{"compound": "alpha-cristobalite SiO2 (101) surface, single silanol coverage 4.9 /nm²", "system": "reaction O-Ru(EtCp)* + H2O + H2O → O-Ru(OH)* + EtCpH + H2O (co-reactant's ligand exchange; following O-H* + Ru(EtCp)(dmpd) → O-Ru(EtCp)* + Hdmpd; the grafted Ru is bonded to one O and one OH of the surface; dmpd = 2,4-dimethylpentadienyl), lateral cell area of 1.63 nm²", "method": "RPBE//r2SCAN+rVV10", "remark": "not checked against measurements; other bonds change too", "reaction energy (from the separated reactants to the separated products) [eV]": 2.01}
{"compound": "the reaction CH3C(CH)OH* → CH3C(CH)O* + H* on Ru(10-15)", "method": "r2SCAN+rVV10//rev-vdW-DF2", "remark": "not checked against measurements", "reaction energy (each species adsorbed separately) [eV]": -0.77}
{"compound": "OH-terminated monoclinic HfO2(-111) (2.3 terminal and 2.3 bridging OH nm⁻²)", "system": "reaction OH* + aniline → NHPh* + H2O, slab cell with a surface area of 1.31 nm²", "method": "r2SCAN+rVV10", "remark": "not checked against measurements", "reaction energy (from the separated reactants to the adsorbed products) [eV]": -1.00, "reaction energy (from the separated reactants to the separated products) [eV]": 0.19, "desorption energy of the gaseous product [eV]": 1.19}
{"compound": "Cl/Si0.5Ge0.5(100)-(2×1) (two Cl per dimer, one on each atom)", "system": "reaction Cl* + AsH3 → AsH2* + HCl, slab cell with a surface area of 1.22 nm²", "method": "rev-vdW-DF2//r2SCAN+rVV10", "remark": "not checked against measurements; one random arrangement of the alloy", "reaction energy (from the separated reactants to the adsorbed products) [eV]": 0.26, "reaction energy (from the separated reactants to the separated products) [eV]": 0.24, "desorption energy of the gaseous product [eV]": -0.02}
{"compound": "dissociation of adsorbed SiHBr into SiBr* and H* on Si-terminated C54 TiSi2(111)", "method": "RPBE//rev-vdW-DF2", "remark": "not checked against measurements", "reaction energy (each species adsorbed separately) [eV]": 0.20}
{"compound": "MoOCl2(ads) → MoCl2(ads) + O(ads) on the Mo(321) surface", "method": "RPBE//rev-vdW-DF2", "remark": "this method puts whole depositions too far uphill", "reaction energy (each species adsorbed separately) [eV]": -0.61}
{"compound": "CH2CHO* + O* -> CHCHO* + OH* on W (110)", "method": "rev-vdW-DF2", "remark": "not checked against measurements", "reaction energy (each species adsorbed separately) [eV]": 0.74}
{"compound": "the reaction Al(CH3)2(Cp)* → Al(CH3)(Cp)* + CH3* on Al-terminated θ-CuAl2(001)", "method": "RPBE//rev-vdW-DF2", "remark": "this method puts whole depositions too far uphill; a bond is so stretched that an adsorbate may be little more than its pieces", "reaction energy (each species adsorbed separately) [eV]": -0.60}
{"compound": "amorphous Si3N4 with 4.3 NH2 and 4.3 NH per nm²", "system": "reaction N-H* + SiMe2Cl2 → N-SiMe2Cl* + HCl (SiMe2Cl2 = dichlorodimethylsilane), 1.16 nm² cell", "method": "rev-vdW-DF2//r2SCAN+rVV10", "remark": "not checked against measurements; its edge-sharing tetrahedra may be unusually reactive; one patch of a glass that a learned potential made; other bonds change too; the adsorbed by-product has given its proton to another atom; the slab has a lower form", "reaction energy (from the separated reactants to the adsorbed products) [eV]": -1.14, "desorption energy of the gaseous product [eV]": 0.95}
{"compound": "CHCHCHCCCHO(ads) → CCHCHCCCHO(ads) + H(ads) on the Rh(211) surface", "method": "rev-vdW-DF2", "remark": "not checked against measurements", "reaction energy (each species adsorbed separately) [eV]": -0.41}
{"compound": "CNH(a) → CN(a) + H(a) on CoAl(110)-Al/Co", "method": "optB88-vdW//rev-vdW-DF2", "remark": "not checked against measurements", "reaction energy (each species adsorbed separately) [eV]": -0.48}
{"compound": "clean TiN(100)", "system": "reaction Ru(EtCp)2 → C14H17Ru* + H* (by C-H scission, on the surface's metal atoms; Ru(EtCp)2 = bis(ethylcyclopentadienyl)ruthenium) at a full inhibitor layer of acetic acid (bound by AcOH → C2H3O2* + ½ H2; 5.6 per nm²), less one molecule per cell,, slab cell with a surface area of 1.78 nm²", "method": "optB88-vdW//r2SCAN+rVV10", "remark": "not checked against measurements; its electronic state is in doubt; other bonds change too", "reaction energy (from the separated reactants to the adsorbed products) [eV]": 0.30}
{"compound": "germanium (100) surface in the 2×1 reconstruction with one fluorine atom at each end of every dimer", "system": "etch step (*Ge)2(*GeF)GeF + F2(g) → (*Ge)2GeF2 + *GeF2 (F2 breaking the Ge-Ge dimer bond), 1.28 nm² slab model", "method": "r2SCAN+rVV10", "remark": "not checked against measurements", "reaction energy (from the separated reactants to the product) [eV]": -6.86}
{"compound": "the reaction MoOBr4* → MoOBr3* + Br* on Mo/N-terminated β-Mo2N(001)", "method": "r2SCAN+rVV10//rev-vdW-DF2", "remark": "this method puts whole depositions too far uphill", "reaction energy (each species adsorbed separately) [eV]": -1.19}
{"compound": "B2* dissociation into 2 B* on the Si-terminated (112) surface of tetragonal MoSi2", "method": "r2SCAN+rVV10//rev-vdW-DF2", "remark": "not checked against measurements; the surface itself rearranges; an adsorbed atom has sunk below the surface", "reaction energy (each species adsorbed separately) [eV]": 0.00}
{"compound": "CF3C(O)O(ads) → CF3CO(ads) + O(ads) on the Ir(111) surface", "method": "optB88-vdW//rev-vdW-DF2", "remark": "not checked against measurements", "reaction energy (each species adsorbed separately) [eV]": 0.33}